Calculated properties

SrMg2SnSi in I4mm / PET-MAD-S 1.6 (machine-learned potential) / bulk elastic modulus 46 GPa
Co3Ag in P-6m2 / r²SCAN / bulk elastic modulus 166 GPa
HgMgZn2Te4 in Pm / PET-OMat-S (machine-learned potential) / bulk elastic modulus 37 GPa
LaAu2In2 in I4/mmm / MACE-MPA-0 (machine-learned potential) / bulk elastic modulus 75 GPa
La2PtGa in P21/m / GGA-PBEsol / bulk elastic modulus 66 GPa
CoAgAl2 in Fm-3m / PET-OMat-S (machine-learned potential) / bulk elastic modulus 129 GPa
Ga4SeSTe4 in Cm / r²SCAN / bulk elastic modulus 27 GPa
SrInAlTe4 in P4/nbm / PET-MAD-S 1.6+D3(BJ) (machine-learned potential) / bulk elastic modulus 27 GPa
ScBiSb2S3Te3 in Pm / PET-OMAD-S+D3(BJ) (machine-learned potential) / bulk elastic modulus 40 GPa
FeCoNi3Pt3 in C2/m / r²SCAN / bulk elastic modulus 223 GPa
CaPtAl in P4/nmm / MACE-MPA-0 (machine-learned potential) / bulk elastic modulus 61 GPa
HfTi2PtAu2Al3 in Amm2 / PET-OMAD-S (machine-learned potential) / bulk elastic modulus 142 GPa
MnGeTe3 in R-3 / rVV10 / bulk elastic modulus 32 GPa
Ca2LaYGa4SiGe3 in Cm / MACE-MPA-0 (machine-learned potential) / bulk elastic modulus 58 GPa
Ti2WNi in Cmmm / r²SCAN (remark: doubtful: the cells may be in different spin or electronic states, so their differences needn't come from the stated change) / bulk elastic modulus 180 GPa
HgZn3Se4 in P3m1 / PET-OMAD-S (machine-learned potential) / bulk elastic modulus 57 GPa